Simulation summary

At the MACE-MPA-0 (machine-learned potential) level, YbFeIn5 [P4/mmm] (remark: not the ground state) shows a ΔHf of -0.13 eV/atom.